- MAX-phase GaTi₂C, Pt on the Ga site (PtGa), 1/8 substitution: SevenNet-l3i5 (machine-learned potential) ΔE_sub -0.38 eV
- cubic AlCoSi [F4̄3m, #216], Ir on the Co site (IrCo), 1/8 substitution: MACE-MPA-0 (machine-learned potential) ΔE_sub -0.73 eV